Computed values

Crystal, Case, Theory, Remark, f-projected spin magnetization within the atom's PAW sphere [electrons]
baddeleyite (ZrO2), "Sr incorporated on the Zr sublattice complexed with an O vacancy, charge +1, spin 1/2, on the O site with 3 Zr at a mean 2.09 Å, about C1 symmetry, nucleus: Sr with 7 O at 2.29 to 3.01 Å, part of the defect, 4.24 Å from the atom with the most spin", HSE06 hybrid DFT, this charge is never the stable one, 0.001